Computed values

Formula & Symmetry & Method & ΔE$_{f}$ [eV atom⁻¹] \\
\hline
Ba$_{4}$SrCa$_{3}$Bi$_{4}$ & I$\bar{4}$2m, no. 121 & r2SCAN & -0.89 \\
Pd$_{2}$S$_{3}$ & Pmmn, no. 59 & rVV10 & -0.32 \\